Simulation summary

With HSE06, we obtain for the (10-11) surface of Ti2Pd2Sn (R-3m) (7.4 Å film) a net magnetic moment μ of 0.36 Bohr magnetons per atom.